Calculated properties

r²SCAN gives Pt₂Sb₃Sn [Pm, no. 6] a zz component of the Sn electric-field-gradient tensor in its principal axis system of -11.5 ×10²¹ V/m² and an asymmetry parameter of the electric field gradient at Sn of 0.19.
r²SCAN+rVV10 gives KNpPdSe₃ [Cmcm, no. 63] a zz component of the K electric-field-gradient tensor in its principal axis system of 0.38 ×10²¹ V/m², an asymmetry parameter of the electric field gradient at K of 0.61, an unsigned quadrupole coupling constant (QCC) of K of 0.561 MHz and a highest zero-field quadrupole resonance frequency of the K nuclei of 0.297 MHz.
r²SCAN predicts that Ir₄PbS₈ [C2, no. 5] has a zz component of the Pb electric-field-gradient tensor in its principal axis system of 12.4 ×10²¹ V/m² and an asymmetry parameter of the electric field gradient at Pb of 0.87.
r²SCAN predicts that Y2PdCuAl4 [Amm2] has a zz component of the Pd electric-field-gradient tensor in its principal axis system of 5.27 ×10²¹ V/m², an asymmetry parameter of the electric field gradient at Pd of 0.06, an unsigned quadrupole coupling constant (QCC) of Pd of 84.1 MHz, a highest zero-field quadrupole resonance frequency of the Pd nuclei of 25.2 MHz, a zz component of the Cu electric-field-gradient tensor in its principal axis system of 2.61 ×10²¹ V/m² and an asymmetry parameter of the electric field gradient at Cu of 0.35.
r²SCAN gives Cu₂LaPd₁₀ [Fmmm, no. 69] a zz component of the Cu electric-field-gradient tensor in its principal axis system of 1.84 ×10²¹ V/m², an asymmetry parameter of the electric field gradient at Cu of 0.23, an unsigned quadrupole coupling constant (QCC) of Cu of 9.79 MHz and a highest zero-field quadrupole resonance frequency of the Cu nuclei of 4.94 MHz.
r²SCAN gives Al₂Au₃Sr [Pnma, no. 62] a zz component of the Sr electric-field-gradient tensor in its principal axis system of 3.85 ×10²¹ V/m², an asymmetry parameter of the electric field gradient at Sr of 0.52, an unsigned quadrupole coupling constant (QCC) of Sr of 28.4 MHz, a highest zero-field quadrupole resonance frequency of the Sr nuclei of 4.62 MHz, a zz component of the Al electric-field-gradient tensor in its principal axis system of -1.10 ×10²¹ V/m² and an asymmetry parameter of the electric field gradient at Al of 0.82.
r²SCAN+rVV10 predicts that K₂Se₂TeTi [Cmcm, no. 63] has a zz component of the K electric-field-gradient tensor in its principal axis system of 1.42 ×10²¹ V/m², an asymmetry parameter of the electric field gradient at K of 0.81, an unsigned quadrupole coupling constant (QCC) of K of 2.06 MHz, a highest zero-field quadrupole resonance frequency of the K nuclei of 1.14 MHz, a zz component of the Ti electric-field-gradient tensor in its principal axis system of 2.34 ×10²¹ V/m² and an asymmetry parameter of the electric field gradient at Ti of 0.72.
r²SCAN predicts that BaMg2AuGa [I4mm] has a zz component of the Ba electric-field-gradient tensor in its principal axis system of 8.50 ×10²¹ V/m², an asymmetry parameter of the electric field gradient at Ba of 0.00, an unsigned quadrupole coupling constant (QCC) of Ba of 48.5 MHz, a highest zero-field quadrupole resonance frequency of the Ba nuclei of 24.3 MHz, a zz component of the Mg electric-field-gradient tensor in its principal axis system of 0.93 ×10²¹ V/m² and an asymmetry parameter of the electric field gradient at Mg of 0.44.